[DFT-r2SCAN] CdSc2Te4 in I-4: V/N = 37 A^3/atom
[DFT-PBEsol] ZrRu2N3 in P-3m1: V/N = 10 A^3/atom